When nitrogen substituting for oxygen near the interface of amorphous HfO2 on amorphous InGaZn4O7 (2.9 Å deep in the a-InGaZn4O7 layer measured from interface 2, bonded to 1 Ga and 3 Zn) is calculated with HISS (remark: one site in one model; a metastable level in HSE06; the same calculation in HSE06 missed its lab check), the E(0/-1) − EV, with EV of amorphous InGaZn4O7 is 2.29 eV.
When substitutional nitrogen (N_O) with additional hydrogen near the a-Al2O3/a-InGaZn4O7 heterointerface (2.2 Å deep in a-InGaZn4O7, measured from interface 1) is calculated with HISS (remark: one site in one model; a metastable level in HSE06; the passivant doesn't stay bonded at the defect; includes a wider rearrangement of the stack; an unsure charge correction; its depth differs with its charge; the same calculation in HSE06 missed its lab check), the E(+5/+4) − EV, with EV of amorphous InGaZn4O7 is 2.40 eV.